First-principles data

formula, case, functional, remark, quadrupole coupling C_Q of ¹⁷O [MHz]
amorphous phase of In-Ga-Zn-O with 2:3:1 cation stoichiometry, "O atom (bonded to 2 In, 1 Ga and 1 Zn; 2.98 Å from the defect) at interstitial H (charge -1; as H on metal; nearest metals Ga at 1.7 Å, In at 2.2 Å, Ga at 2.8 Å, Zn at 2.9 Å and In at 3.0 Å)", LAK on r2SCAN geometries, such values missed their lab check; a learned potential made the glass; usually not the lowest form at this charge; includes a lasting rearrangement of the glass, -1.23